With r²SCAN, we obtain for the yttrium indium nitride YIn₂N₃ (Pmn2₁) a density of 6.50 g/cm³, an energy above competing phases of 35 meV/atom, a cohesive energy of 4.57 eV/atom and a states at Fermi level of 0.01 per eV per atom.
Calculations on the Sr-La-Mo compound SrLaMo (Pbcm) with r²SCAN yield a density of 4.78 g/cm³, an energy above competing phases of 75 meV/atom, a cohesive energy of 3.71 eV/atom and a states at Fermi level of 0.82 per eV per atom.